Computed values

PdSnTeSe3 (space group P21, #4) by GGA-PBEsol → mean atomic volume 24.9 Å³/atom
Sr4CuAg3Zn2 (space group Cm, #8) by DFT-LDA → mean atomic volume 24.0 Å³/atom
Mo2Ru5Cu (space group Amm2, #38) by GGA-PBEsol → mean atomic volume 13.6 Å³/atom
Ru6GaGe (space group P-6m2) by GGA-PBEsol → mean atomic volume 13.6 Å³/atom
BaSrSnO4 (space group Cmcm) by rigid-ion Morse (force field) → mean atomic volume 15.7 Å³/atom
PdNi3B2 (space group Fmm2, #42) by GGA-PBEsol → mean atomic volume 9.3 Å³/atom
Li3AlGa2O6 (space group Cm, #8) by r²SCAN → mean atomic volume 10.5 Å³/atom
PdFe4Ni2 (space group P-1, #2) by GGA-PBEsol → mean atomic volume 11.6 Å³/atom
Si2CGe (space group Fmm2, #42) by GGA-PBEsol → mean atomic volume 16.4 Å³/atom
NbB2 (space group P63/mmc, #194) by HSE → mean atomic volume 9.7 Å³/atom
Ta3Nb3In2 (space group I4mm, #107) by HISS → mean atomic volume 18.6 Å³/atom
Co2Ni (space group I41/amd) by MEAM (force field) → mean atomic volume 11.0 Å³/atom
Si2C (space group I-4m2, #119) by Tersoff (force field) (remark: doubtful: it relaxed to a cell whose proportions differ from the given one's by over 8%) → mean atomic volume 12.7 Å³/atom
GaSnTe (space group R-3m, #166) by r2SCAN+D3(BJ) → mean atomic volume 32.2 Å³/atom
Sr2Pd (space group Pnma, #62) by GGA-PBEsol → mean atomic volume 31.2 Å³/atom
BaSrIn2Al2Te8 (space group P422, #89) by PET-MAD-S 1.6+D3(BJ) (machine-learned potential) → mean atomic volume 35.7 Å³/atom
LiLa2ReO6 (space group P21/c) by r²SCAN → mean atomic volume 12.5 Å³/atom
V2W2BC3 (space group Cm, #8) by r²SCAN → mean atomic volume 9.6 Å³/atom
SrMn2F6 (space group P-31m, #162) by GGA-PBEsol → mean atomic volume 15.0 Å³/atom
La4OsRhFe2Si8 (space group Cm, #8) by MACE-MPA-0 (machine-learned potential) → mean atomic volume 18.7 Å³/atom
Hf3TiS2Se6 (space group C2, #5) by r2SCAN+D3(BJ) → mean atomic volume 23.6 Å³/atom
La3ZnIn2 (space group P-3m1, #164) by PET-MAD-S 1.6 (machine-learned potential) → mean atomic volume 29.3 Å³/atom
La2Rh2Au (space group P4/mbm, #127) by r2SCAN+D3(BJ) → mean atomic volume 21.8 Å³/atom
Zr2CoNiSi2 (space group Pmc21) by GGA-PBEsol → mean atomic volume 14.5 Å³/atom
PtSn2V2Se10 (space group Cm) by r2SCAN+rVV10 → mean atomic volume 23.1 Å³/atom
Ag2Te2S (space group C2/m, #12) by r²SCAN → mean atomic volume 27.3 Å³/atom
MoIr3Al2 (space group P4/mmm, #123) by r2SCAN+SOC → mean atomic volume 13.8 Å³/atom
In4NP2As (space group Cm) by r²SCAN → mean atomic volume 23.5 Å³/atom
MgLu2B6 (space group P6/mmm, #191) by GGA-PBEsol → mean atomic volume 10.5 Å³/atom
Tl3Sb2AsTe6 (space group C2/m, #12) by SevenNet-l3i5 (machine-learned potential) → mean atomic volume 33.8 Å³/atom
Pd3Ga (space group P63/mmc, #194) by r2SCAN-L → mean atomic volume 15.0 Å³/atom
HgGeSe (space group P21/m) by r²SCAN (remark: doubtful: it relaxed to a cell whose proportions differ from the given one's by over 8%) → mean atomic volume 26.3 Å³/atom